Computed values

clean (111) surface of copper, Sb atom (bonded to 3 N, and to 2 Cu of the surface) of intact adsorbed Sb(NMe2)3, areal coverage of 1.14 per square nanometer by RPBE ΔSCF on r2SCAN+rVV10 geometries (remark: its lab check passed, but had no case like this; its calibration, in a metal, may not carry over) -> core-level Sb 3d5/2 binding energy (from the Fermi level, calibrated to one measured line) 527.98 eV
low-cristobalite SiO₂ (101) facet terminated by single silanols at 4.9/nm², Sb atom (in C6H18BiClSbSi2; bonded to 2 Si and Bi) of the adsorbed product of the step O-BiCl2* + Sb(SiMe3)3 → O-BiCl(Sb(SiMe3)2)* + SiMe3Cl (earlier: BiCl3 binds at O-H and loses Cl as HCl), areal coverage of 0.61 per square nanometer by PBEsol ΔSCF on r2SCAN+rVV10 geometries (remark: its lab check passed, but had no case like this; its calibration, in a metal, may not carry over; the product may have lower forms; less sure, as electrons probably drifted into a level that the hole pulls down) -> core-level Sb 3d5/2 binding energy (from the vacuum level of the adsorbate-free surface, calibrated to one measured line) 533.23 eV